DFT results

[RPBE//rev-vdW-DF2] NH2NH adsorbed on Rh(111) precovered with 9.9 F per nm², 1.01 nm² cell (remark: the same calculation in rev-vdW-DF2 missed its lab check on clean surfaces): ΔE_form (ref. NH3(g) and H2(g)) = 0.97 eV, adsorption energy relative to that on the clean surface (positive = destabilized) = -0.53 eV
[DD-PBE0] interstitial fluorine in amorphous indium gallium zinc oxide (In:Ga:Zn = 3:2:1), at a site where it rests at charge -1 as a fluoride ion, with F bonded to In at 2.18 Å, In at 2.38 Å, Fermi level at the conduction band minimum, against ½F2 (remark: a learned potential made the glass; not checked against measurements; one site in one model): defect formation energy, q = -1 = -3.21 eV
[r²SCAN] O-site N dopant in amorphous InGaZnO (In/Ga/Zn = 2/3/1), at an O site originally bonded to Ga at 1.84 Å, Ga at 1.85 Å, In at 2.16 Å, Fermi level at the conduction band minimum, against ½N2 and ½O2 (remark: a learned potential made the glass; not checked against measurements, and a related check on crystals missed; a single hole may be bound too weakly; one site in one model): defect formation energy, q = 0 = 4.57 eV
[optB88-vdW//rev-vdW-DF2] Si-terminated C49-TiSi2(021) slab (cell edges a < c < b) with adsorbed SiH3SiH2 (remark: the same calculation in rev-vdW-DF2 missed its lab check): ΔE_form (ref. SiH4(g) and H2(g)) = -0.89 eV
[r2SCAN+rVV10//rev-vdW-DF2] BH adsorbate on Ru(0001) (remark: the same calculation in rev-vdW-DF2 missed its lab check): ΔE_form (ref. BH3(g) and H2(g)) = -1.84 eV
[HSE06 (relaxed in HSE06)] low-density amorphous InGaZnO4 (4.75 g/cm³) with one O atom replaced by F, at an O site originally bonded to Ga at 1.82 Å, In at 2.06 Å, In at 2.11 Å, Fermi level at the conduction band minimum, against ½F2 and ½O2 (remark: a learned potential made the glass; not checked against measurements; one site in one model): defect formation energy, q = +1 = -0.52 eV
[optB88-vdW//rev-vdW-DF2] Cp adsorbed on Ir(111) precovered with 5.8 O per nm², 1.03 nm² cell (remark: the same calculation in rev-vdW-DF2 missed its lab check on clean surfaces): ΔE_form (ref. CH4(g) and H2(g)) = 4.09 eV, adsorption energy relative to that on the clean surface (positive = destabilized) = 0.29 eV
[HSE06 (relaxed in HSE06)] interstitial O in amorphous In-Ga-Zn oxide (In:Ga:Zn = 1:2:1), at a site where it rests at charge 0 as a peroxide ion, with O bonded to Ga at 1.89 Å, Zn at 2.09 Å, and O bonded to Zn at 2.03 Å, In at 2.16 Å, Fermi level at the conduction band minimum, against ½O2 (remark: a learned potential made the glass; not checked against measurements, and a related check on crystals missed; one site in one model; a lower form of another sort isn't counted): defect formation energy, q = -1 = 0.52 eV
[HSE06 (relaxed in HSE06)] interstitial molecular O2 in amorphous In-Ga-Zn-O with In:Ga:Zn of 2:1:1, at a site beside a void where it rests at charge 0 as a triplet O2 molecule, with O bonded to In at 2.61 Å, and O bonded to Zn at 2.30 Å, Fermi level at the conduction band minimum, against O2 gas (remark: a learned potential made the glass; not checked against measurements, and a related check on crystals missed; without dispersion; one site in one model): defect formation energy, q = 0 = 1.61 eV
[r2SCAN+rVV10//rev-vdW-DF2] SiCl2I adsorbate on NiSi2(111), Si-terminated (remark: the same calculation in rev-vdW-DF2 missed its lab check): formation energy w.r.t. HCl(g) + SiH4(g) + HI(g) + H2(g) = -3.47 eV
[RPBE//rev-vdW-DF2] MoCp(CO)3 adsorbed on Mo(110) (remark: the same calculation in rev-vdW-DF2 missed its lab check): formation energy relative to Mo(s), CH4(g), H2O(g) and H2(g) = 8.74 eV
[r2SCAN+rVV10//rev-vdW-DF2] SiHOH adsorbed on Mo/Si-terminated tetragonal MoSi2(110) (remark: the same calculation in rev-vdW-DF2 missed its lab check): ΔEf (vs. H2O(g), SiH4(g), H2(g)) = -1.87 eV